{"compound": "F at the grain boundary of a Σ7 (321)[-111] symmetric tilt bicrystal of fcc Cu", "system": "solute in place of Cu, solute density per area 4.18 nm⁻²", "method": "r²SCAN + Landauer transport", "remark": "this method missed its lab check on pure metals' clean boundaries; may not be converged", "RA_doped − RA_clean [fΩ m²]": 0.461, "specific resistance [fΩ m²]": 0.618, "R̄ [%]": 41.4, "area-normalized Landauer conductance [×10¹⁵ S/m²]": 0.6699}
{"compound": "missing oxygen atom near the interface of o-HfO2(100) on a-Al2O3", "system": "1.9 Å into the amorphous Al2O3 from interface 2, at a site bonded to 3 Al, Fermi level at the VBM of orthorhombic HfO2, against O2 molecules", "method": "HISS", "remark": "one site in one model; a lower structure may be missing; not checked against measurements", "defect formation energy in charge state +2 [eV]": -2.02}
{"compound": "pristine RuO2(110)", "system": "ordered monolayer of the amine C12H27N (R-NH2 → RNH2*, R = dodecyl), 1-molecule cell, 2.55 molecules/nm²", "method": "optB88-vdW on rev-vdW-DF2 geometries", "remark": "not checked against measurements; r2SCAN+rVV10's magnetism here may be an artefact; noisy by about 0.05 eV", "WF of the uncoated surface [eV]": 5.75}
{"compound": "2H-AlN", "system": "pair made of Zr substituting for Al and Ca substituting for Al, charge -1, spin 1/2, about Cs symmetry, nucleus: N with 3 Al at 1.88 Å and 1 Zr at 2.15 Å, 2.15 Å from the atom with the most spin", "method": "PBEsol on HSE06 geometries", "isotropic ¹⁴N hfcc [MHz]": -0.74, "¹⁴N anisotropic hyperfine constant b (A∥ = a + 2b) [MHz]": 1.66, "quadrupolar coupling constant CQ for nitrogen-14 [MHz]": -0.70, "atomic spin population (Voronoi partitioning) [electrons]": 0.048}
{"compound": "single interstitial Na atom in a-GeSe", "system": "Fermi energy at midgap", "method": "PBEsol on r²SCAN geometries", "remark": "not checked against measurements; a learned potential made the glass", "lowest-energy charge state [e]": 1}
{"compound": "a-Hf2Si2O5N2", "system": "reaction Hf-O + HBr → Hf-Br + H-O of one molecule with one Hf-O bond, at one 2.02 Å bond picked for a low transition state, with the attacked Hf bonded to 3 O and 2 N, and the leaving O to 1 Si and 1 Hf at an angle of 104° to the bond", "method": "PBE0-D3(BJ) on r²SCAN+rVV10 geometries", "remark": "not checked against measurements; a learned potential made the glass; the search is unsure in glasses with a metal", "ΔE(free molecule + empty glass → pre-reaction complex) [eV]": 0.34}
{"compound": "monoclinic ZrO2", "space_group": "P21/c, No. 14", "system": "pair made of Ti substituting for Zr and Si substituting for Zr, charge +1, spin 1/2, about C1 symmetry, nucleus: O with 1 Si at 1.67 Å and 2 Zr at 2.46 to 2.64 Å, 2.14 Å from the atom with the most spin", "method": "r²SCAN on HSE06 geometries", "remark": "a lower, rearranged state exists; in a test radical the isotropic part was over 25% off the all-electron value", "isotropic hyperfine parameter a for ¹⁷O [MHz]": -89.7, "anisotropic ¹⁷O hyperfine coupling constant b (A∥ = a + 2b) [MHz]": -65.7}
{"compound": "amorphous In-Zn mixed oxide with a molar In-to-Zn ratio of 1:2", "system": "Zn atom (with a share of the trapped electrons; neighbours O at 1.98, 2.03 and 2.04 Å; nearest metal Zn at 2.35 Å; 2.24 Å from the defect) at interstitial H (charge -1; as a hydroxyl; nearest metals Zn at 2.2 Å, In at 2.5 Å, Zn at 2.5 Å, Zn at 2.6 Å and Zn at 2.7 Å)", "method": "DFT (r2SCAN)", "remark": "not checked against measurements; a learned potential made the glass; it may ionize in a larger cell; metals trap two of the electrons, and in HSE06 such forms are almost never as stable as charge +1; includes a lasting rearrangement of the glass; without the cell's charged background, about 0.2 eV higher per unit of positive charge; with the core hole its sign may differ", "initial-state chemical shift of the Zn 1s binding energy from its mean in the defect-free film [eV]": 0.41, "ΔEB(Zn 1s, initial state) with respect to the same site in the defect-free cell [eV]": 0.66}
{"compound": "single interstitial Nb atom in a-Ta4N", "system": "largest-void insertion with ionic relaxation, mean of the per-site values", "method": "RPBE on r²SCAN geometries", "remark": "not checked against measurements; a learned potential made the glass", "dissolution energy relative to bulk Nb [eV]": 0.14}
{"compound": "gaseous SiF3(SMe)", "system": "name: trifluoro(methanethiolato)silane", "method": "binary-encounter-Bethe (BEB) theory on G0W0 levels//ωB97X-D3(BJ)", "remark": "this method missed its lab check", "peak electron-impact total ionization cross section (TICS) [Å²]": 11.8}
{"compound": "interstitial H in the Si2N2O/Si(001) interface region", "system": "host a-Si2N2O, depth from interface 2: 4.5 Å, bonded neighbors: 1 N at q = +1, 1 N at q = -1", "method": "hybrid DFT (HSE06)", "remark": "one site in one model; one charge is only metastable; its rebonding leaves an atom further out short of a bond; the H stays a proton, with its electrons on the stack's own atoms; its depth differs with its charge; this method missed its lab check; includes rebonding", "configuration coordinate displacement ΔQ for the 0/-1 transition [amu^½ Å]": 8.4}
{"compound": "amorphous In-Zn mixed oxide with a molar In-to-Zn ratio of 2:1", "system": "O atom (bonded to 3 In and 1 Zn; 3.52 Å from the defect) at an O vacancy (charge +2; the missing O was bonded to 4 In; nearest metals In at 2.3 Å, In at 2.4 Å, In at 2.5 Å, In at 2.8 Å and Zn at 3.4 Å)", "method": "HSE06 on r²SCAN geometries", "remark": "such values missed their lab check; a learned potential made the glass; the sign means little, as η is near 1", "¹⁷O C_Q [MHz]": -1.85}
{"compound": "Ta2N", "space_group": "P-3m1, No. 164", "system": "suspended (10-10)-oriented film, 1.24 nm in thickness,, 14-layer slab, Ta-terminated on both sides, outermost Ta–Ta interlayer spacing 0.89 Å before relaxation, transport along [1-210] at 300 K, projected onto atomic spheres", "method": "DFT (r2SCAN)", "remark": "magnetic here, unlike the bulk, perhaps spuriously; functionals differ widely on its moments", "relative contribution of atomic layer 7 from the top (tantalum) to the ballistic conductance [%]": 8.1}
{"compound": "Mo(211) slab, initially bare, with N surface coverage of 6.2 atoms per square nanometre", "system": "reaction N(g) → N(surface), lateral cell area of 0.97 nm²", "method": "rev-vdW-DF2//r²SCAN+rVV10", "remark": "r2SCAN+rVV10 missed its lab check; r2SCAN+rVV10's magnetism here may be an artefact", "average reaction energy from zero to this coverage [eV]": -6.75}
{"compound": "dissociation of adsorbed cyclo[C(CH3)(SiH2)CHCHCHCH] into adsorbed cyclo[C(CH3)(SiH)CHCHCHCH] and adsorbed H on the Si-terminated (210) surface of HfSi (cell axes ordered b < c < a)", "method": "harmonic transition-state theory on rev-vdW-DF2", "remark": "this method missed its lab check on barriers", "log10 k_fwd (s⁻¹) at 200 °C": 10.3, "log10 k_fwd (s⁻¹) at 300 °C": 11.0, "log10 k_fwd (s⁻¹) at 400 °C": 11.5, "log10 of the site-normalized backward rate constant in s⁻¹ at unit coverages, 300 °C": 10.4}
{"compound": "chlorinated α-Al2O3(0001), with 5.1 terminal Cl and 5.1 bridging OH per nm²", "system": "reaction O-H* + SiH2(NEt2)2 → O-SiH2(NEt2)* + HNEt2 (first ligand exchange), 1.37 nm² cell", "method": "rev-vdW-DF2//r²SCAN+rVV10", "remark": "r2SCAN+rVV10 missed its lab check on barriers; the path ends above the lowest product, and the step's own rise may be far lower", "overall barrier height, largest energy difference between any state and a later, higher one, counting desorption [eV]": 2.32}
{"compound": "amorphous SiO2 surface with 4.1 OH groups per nm²", "system": "band of the symmetric C-H stretch of CH3 bonded to O (3 modes per cell) at the reacting site after the step O-H* + Si(nPr)(OMe)3 → O-Si(OMe)3* + C3H8, lateral cell size 1.5 nm²", "method": "rev-vdW-DF2", "remark": "such values missed their lab check in r2SCAN+rVV10; one small patch, and a learned potential made the glass; the product may have lower forms", "harmonic freq. (intensity-weighted avg.) [cm⁻¹]": 2928}
{"compound": "zinc-blende GaP", "space_group": "F-43m", "system": "Os on Ga's site, net spin 2 μB at charge -1 and 3 μB at charge -2", "method": "DFT (r2SCAN)", "remark": "the spin is unsure; this method missed its lab check", "(-1/-2) CTL above the VBM [eV]": 1.69, "(-1/-2) CTL below the CBM [eV]": 0.16}
{"compound": "molecular H2 at an interstitial site in a-In2O3", "system": "sites beside voids, averaged", "method": "HSE06 (relaxed in HSE06) + transition-state theory with r²SCAN prefactors", "remark": "a learned potential made the glass; not checked against measurements", "log10 of the lowest-energy-barrier H2 hop rate per second at 100 °C (charge 0)": 3.0, "log10 of the lowest-energy-barrier H2 hop rate per second at 250 °C (charge 0)": 5.7, "log10 of the lowest-energy-barrier H2 hop rate per second at 400 °C (charge 0)": 7.2}
{"compound": "fluorinated monoclinic HfO2(-111), with 18.3 F per nm²", "system": "surface O atom (bonded to 3 Hf; 3.2 Å below the adsorbate-free surface's top heavy atom) beside intact adsorbed SiH(NMe2)3, coverage 0.76 per nm²", "method": "HSE06 ΔSCF on r²SCAN+rVV10 geometries", "remark": "its lab check passed, but had no case like this; the surface is metastable, as it has a lower form; a bond of the surface opens", "O 1s core-level binding energy (CLBE, from the surface's pre-adsorption vacuum level, aligned to one measured peak) [eV]": 537.58, "O 1s core-level shift with respect to the substrate line [eV]": -0.37}
{"compound": "bilayer MoSi2N4 with parallel layers, slid halfway from AbBcBbA BcCaCcB toward AbBcBbA CaAbAaC stacking", "system": "under +2% biaxial strain, stacking listed bottom to top, anions in uppercase", "method": "HSE06-D3(BJ) on r²SCAN+rVV10 geometries", "remark": "not checked against measurements; sensitive to the layer spacing, which this method didn't relax", "energy referenced to the AbBcBbA BcCaCcB stacking configuration [meV per unit cell]": 19.88}
{"compound": "tetragonal (P42/nmc) HfO2 with Ba on 3.12% of the cation sites and W on 3.12% of the cation sites", "system": "stress-free, one quasi-random Hf30BaWO64 cell", "method": "DFT (LDA)", "remark": "the same calculation in r2SCAN+rVV10 missed its lab check; the tetragonal cell is distorted, and is tetragonal only on average", "total energy difference with respect to the polar Pca2_1 polymorph [meV per formula unit]": 35.3}
{"compound": "hydroxylated β-Ga2O3(010), with 5.8 terminal OH and 5.8 bridging OH per nm²", "system": "reaction O-In(NMe2)2* + H2O → O-In(NMe2)(OH)* + HNMe2 (co-reactant's ligand exchange; following O-H* + In(NMe2)3 → O-In(NMe2)2* + HNMe2; the grafted In is bonded to one O and two OH of the surface), 1.37 nm² cell", "method": "RPBE//r²SCAN+rVV10", "remark": "r2SCAN+rVV10 missed its lab check on barriers; a barrierless path may exist; a higher saddle may lie on the way; other bonds change too; the path ends above the lowest product, and the step's own rise may be far lower; the saddle covers only a later part of the step", "overall barrier height, largest energy difference between any state and a later, higher one, counting desorption [eV]": 0.05}
{"compound": "CaSi", "space_group": "Cmcm, No. 63", "system": "pair made of a missing Ca atom and an interstitial C atom", "method": "RPBE + defect scattering theory", "remark": "not checked against measurements; only metastable, as the same atoms are lower as a pair", "Δρ0,avg/c in the dilute limit [μΩ cm per at.%]": 58.4}